Formula, Space group, Case, Method, Remark, Result
gas-phase ion-pair formation e⁻ + CuCp → Cu⁺ + Cp⁻ + e⁻, -, -, r2SCAN-D4//ωB97X-D3(BJ), not checked against measurements, thermochemical reaction threshold ΔE(0 K) 8.80 eV
reaction TiCpNCl2* → TiCpCl2* + N* on N/Ti-terminated TiN(100), -, -, r2SCAN+rVV10//rev-vdW-DF2, the same calculation in rev-vdW-DF2 missed its lab check; DFT didn't follow the whole path, forward activation barrier from the adsorbed reactant 2.18 eV
product complex (PC) for the abstraction WF₆(g) + H(g) → WF₅(g) + HF(g), -, doublet, r2SCAN-D4//ωB97X-D3(BJ), not checked against measurements; strong spin-orbit coupling is left out, enthalpy relative to the separated reactants at 298 K -71.5 kJ/mol
β-Si₃N₄, -, "Sn substituting for Si, charge -2, Sn relaxed off the site, like an interstitial beside a vacancy, no free-carrier scattering, 1e20 defects/cm³, averaged over directions", HSE06 (partly with r2SCAN force constants) + T-matrix and Boltzmann transport, the same calculation in r2SCAN missed its lab check on dopants that give free carriers; the defect's scattering is probably a little low; this method makes the pure crystal's conductivity far too high, extra thermal resistivity at T = 300 K 11 m K/kW
"fluorinated (0001)-oriented alpha-phase Al₂O₃, fluorine areal density 15.3×10¹⁴ cm⁻²", -, "ligand transfer F* + BCl3 → Cl* + BFCl2, which hands Cl to a top Al atom (originally bonded to 3 O and 3 F; already with 2 Cl in place of as many F), 1.37 nm² cell", ωB97M-V//r2SCAN+rVV10, r2SCAN+rVV10 missed its lab check on barriers; a lower path may exist; a surface atom is also pulled from its site, "ΔE‡ relative to the adsorbed state 2.11 eV; transition-state energy relative to the separated reactants 1.75 eV; backward barrier from the adsorbed product state 0.62 eV; overall activation energy with desorption included, taken as the largest climb from any state to a later one 2.11 eV"
Ni₂ZnGe, Fm3̄m, r2SCAN structure, LAK, -, ρλ at constant λ 7.19 ×10⁻¹⁶ Ω m²
Be-alloyed rock-salt MgO containing 1 Be in place of Mg per 16 formula units, -, "(111) film at -2% biaxial strain, space group Cm", r2SCAN+rVV10, not checked against measurements, strain energy relative to the unstrained cell 15.4 meV per formula unit; mean in-plane stress σ∥ (tension positive) -7.9 GPa
polar orthorhombic (Pca21) ZrO2 with Lu on 6.25% of the cation sites and compensating vacancies on 1.56% of the O sites, -, "(111) film at 0% biaxial strain, one quasi-random Zr30Lu2O63 cell, single domain, axis 1 the long one and 3 along the polarization as counted from fluorite", DFT-r2SCAN, not checked against measurements, "d33,f along the film normal -1.70 pm/V"
"wurtzite AlN with In on 16.7% of the cation sites, with the dopants filling adjacent basal planes in turn", -, "stress-free, Al40In8N48 cell, lowest unconstrained path found for polarization reversal in 48 formula units", r2SCAN+rVV10, -, volume per cation at the transition state 22.76 Å3; c/a ratio at the transition state 1.634; calculated band-gap energy (at the transition state) 2.56 eV
the gas-phase silylation Ta(CH3)3Cl2 + SiH4 → Ta(SiH3)(CH3)2Cl2 + CH4, -, -, ωB97M-V//ωB97X-D3(BJ), not checked against measurements, enthalpy change of the reaction at 298 K -2.7 kJ/mol; reaction free energy ΔG at 100 °C and 1 bar -6.3 kJ/mol; reaction free energy ΔG at 200 °C and 1 bar -7.3 kJ/mol; reaction free energy ΔG at 300 °C and 1 bar -8.3 kJ/mol; reaction free energy ΔG at 400 °C and 1 bar -9.3 kJ/mol
"Si(100)-(2×1), with one H on each dimer atom", -, "surface Si atom (bonded to 3 Si, and to Al of the adsorbate; level with the adsorbate-free surface's top heavy atom) beside the adsorbed product of the step Si-H* + AlCl3 → Si-AlCl2* + HCl, coverage 0.85 per nm²", r2SCAN ΔSCF on r2SCAN+rVV10 geometries, "its lab check passed, but had no case like this; the product may have lower forms", "Si 2p3/2 BE (vs. E_vac of the adsorbate-free surface, one-point calibration to experiment) 103.88 eV; binding energy offset of the silicon 2p3/2 photoemission peak from the substrate's own peak 0.03 eV; Si 2p3/2 core-level shift excluding final-state screening, relative to the same line of the substrate -0.07 eV; Si 2p3/2 final-state shift vs. the substrate line 0.10 eV"
C-substituted HfO₂ with the tetragonal P42/nmc structure and an C cation fraction of 6.25%, -, "stress-free, one quasi-random Hf30C2O64 cell", DFT-HSE06, "not checked against measurements; the tetragonal cell is distorted, and is tetragonal only on average", shortest pseudocubic lattice parameter 5.062 Å; intermediate-length cell edge in the pseudocubic setting 5.094 Å; longest pseudocubic lattice constant 5.203 Å